Calculated properties

## orthorhombic HfO2 [Pca21, orthorhombic], Mg replacing Hf adjacent to La replacing Hf (MgHf–LaHf)
PBE0 results
binding energy (positive if they attract) (La_Hf(-1) + Mg_Hf(-2) → La_Hf–Mg_Hf(-3)): -0.19 eV

## normal spinel Al2MgO4, Li replacing Mg (LiMg)
r2SCAN with HSE06 band edges results
remark: further charges may be stable
zero phonon line (electron capture at charge 0): 5.31 eV
relaxation energy (electron capture at charge 0): 1.49 eV
mean phonon energy (electron capture at charge 0): 77 meV
lower bound on the Huang Rhys factor (electron capture at charge 0): 19.4
classical barrier to nonradiative capture (electron capture at charge 0): 2.45 eV
emission peak if radiative (electron capture at charge 0): 3.82 eV

## Cu3Sb0.375As0.625S4 [I-42m, tetragonal], randomly substituted solid solution
HSE06 results
computed band gap with spin-orbit coupling: 0.60 eV
computed least direct gap: 0.69 eV
computed gap bowing: 0.06 eV

## YScPd [Pnma], (001) surface, ending in Y over Pd
r2SCAN results
outer atoms move out from slab middle (Y): -0.04 Å

## tetragonal Rh2ScSi2 [I4/mmm, tetragonal], (001) face, outermost layer Si, subsurface 2 Rh
r2SCAN results
work function: 4.66 eV

## orthorhombic As3In4P [Pmm2, orthorhombic], (001) face, outermost layer In, subsurface 2 As, from the bulk band edges
r2SCAN+rVV10 results
electron affinity: 4.61 eV

## Zr5AlPb2 [I4/mcm], neutral Zr vacancy, site 4b at 0 0.5 0.25, Zr-rich
r2SCAN results
defect formation energy: 1.71 eV

## orthorhombic GdIn2Ni [Cmcm, orthorhombic], (010) face, outermost layer Gd, subsurface 2 In
r2SCAN results
tensile surface stress averaged over directions: 0.2 N/m